First-principles data

At the scalar-relativistic r2SCAN level, a pair of neutral Cr and Pt atoms in vacuum (pair potential normalized to the Coulomb repulsion of the bare nuclei, lowest electronic state obtained) (remark: not checked against measurements) shows a screening function of the repulsive pair potential at 0.7 Å of 0.0186, a screening function of the repulsive pair potential at 0.8 Å of 0.0121 and a screening function of the repulsive pair potential at 0.9 Å of 0.00802.
According to rev-vdW-DF2, atomic H adsorbed on Mo(110) precovered with 9.1 H per nm² (1.75 nm² cell) (remark: this method missed its lab check on clean surfaces) has a H2(g)-referenced formation energy of -0.75 eV.
At the r2SCAN-D4//ωB97X-D3(BJ) level, the gas-phase dissociative ionization e⁻ + VOBr2 → VBr2⁺ + O + 2 e⁻ (remark: not checked against measurements) shows a thermochemical onset at 0 K of 14.80 eV.
At the r2SCAN+rVV10 level, Ni on In's site in zinc-blende InAs in F-43m (remark: this charge state isn't settled) shows a nickel Bader net charge at a total defect charge of 0 of 0.39 e.